At the RPBE level, Vac(As)^{0} in ordered InP0.5As0.5 (P-4m2) (32-atom supercell) (remark: doubtful) shows a cell spin magnetic moment of 0.497 μB and a maximum local spin moment of 0.028 μB.
According to DFT-PBEsol, FeNiB2 (Amm2) has a net spin moment of 0.23 μ_B/atom.
According to DFT-PBE, H(O) in scheelite-type calcium selenate (1-in-16 replacement) has a cell spin magnetic moment of 1 μB and a maximum local spin moment of 0.572 μB.
According to DFT (LDA), a (11-20) slab of WC-type niobium(III) nitride (t_film = 7.4 Å) has an electronic density of states near the Fermi level (within about 0.2 eV) of 0.589 states/eV per atom.
At the DFT-PBEsol level, a (100) slab of ordered Sc0.8Al0.2N (C2/m) (t_film = 18.0 Å) shows a mean distance to the closest neighbouring atom of 2.104 Å, a film thickness (nucleus to nucleus) of 16.70 Å and a shortest interatomic distance d_min of 1.876 Å.
At the rigid-ion Morse (force field) level, SnSi2O6 (C222) shows a V/N of 16.8 Å3/atom.
At the DFT-PBE level, Cd2Ca2AsPCl2 (Pmm2) shows a V/N of 28.5 Å3/atom.
At the PET-OMat-S (machine-learned potential) level, a (10-10) slab of hexagonal rhodium monoboride (t_film = 11.6 Å) shows a surface energy per unit area of 2.22 J/m2.
According to HSE06@PBE, a (100) slab of ordered Sn0.25Si0.75 (C2/m) (hydrogen-terminated film, 13.2 Å thick) has a computed band gap Eg of 1.45 eV.
At the PBE+D3(BJ) level, a (100) slab of In2GaAs3 (I-4m2) (t_film = 6.3 Å) shows an electron affinity (EA) of 4.56 eV.
At the SevenNet-0+D3(BJ) (machine-learned potential) level, ordered InGa0.5Al0.5O3 (R-3) shows a compression modulus of 150 GPa.
According to DFT-r2SCAN, ordered Zn0.25Cd0.75O (Pm-3m) has a ΔHf of -1.25 eV atom⁻¹.
According to DFT-PBEsol, the (11-20) surface of SrCuSb (P63/mmc) (6.7 Å film) has a computed minimum direct energy gap of 0.281 eV.
According to DFT-PBE, Ta substituting for Hf in HfTiSi4 (Amm2) (1 in 9) has an electronic density of states near the Fermi level (within about 0.4 eV) of 0.295 states/eV per atom.
According to DFT-HSE06, an ultrathin sheet of ordered InTe0.5Se0.375S0.125 (remark: doubtful) has an electron affinity (EA) of 3.82 eV.
According to PET-MAD-S 1.6 (machine-learned potential), ordered Cd0.2Hg0.8Se (I-4m2) has a V/N of 29.6 Å3/atom.